Computed values

When a surface Zn atom (bonded to H and 3 O; level with the adsorbate-free surface's top heavy atom) beside reacted Si2H6 (split into H4Si2 (on O and Zn) and 2 × H (on Zn)) on bare wurtzite ZnO(101̄0) surface (adsorbed at an areal density of 0.75/nm²) is calculated with HSE06 ΔSCF on r²SCAN+rVV10 geometries (remark: its lab check passed, but had no case like this; other products may be lower), the ΔBE(Zn 2p3/2) vs. the substrate peak is 0.33 eV.